Calculated properties

According to evGW0 from r2SCAN, SnP2S6 [R3] has a lowest direct quasiparticle bandgap at the evGW₀ level of 2.94 eV.
At the evGW0 from r2SCAN level, Li2GeS3 (lithium metathiogermanate) [Cmc2_1] shows a lowest direct quasiparticle bandgap at the evGW₀ level of 4.85 eV.
According to evGW0 from r2SCAN, wurtzite aluminum nitride has a lowest direct quasiparticle bandgap at the evGW₀ level of 6.61 eV. Measurements on AlN (P63mc) find a band gap of 6.2 eV (2H, 300 K).
According to evGW0 from r2SCAN, HfSe2S [P2_1/m] has a lowest direct quasiparticle bandgap at the evGW₀ level of 1.70 eV.
At the evGW0 from r2SCAN level, Hf2N2S [P-3m1] shows a lowest direct quasiparticle bandgap at the evGW₀ level of 3.11 eV.
According to evGW0 from r2SCAN, GeO2 (germania) [Pnma] has a lowest direct quasiparticle bandgap at the evGW₀ level of 5.23 eV. As measured, GeO2 (rutile, P42/mnm) has an optical gap of 5.35 eV (direct-allowed transition).
According to evGW0 from r2SCAN, MgPdW2O8 [P4_2/mmc] has a lowest direct quasiparticle bandgap at the evGW₀ level of 5.22 eV.
According to evGW0 from r2SCAN, As2O3 [Pna21] has a lowest direct quasiparticle bandgap at the evGW₀ level of 6.66 eV. In experiments on As2O3 (monoclinic, P21/c), the band gap is 4.0 eV.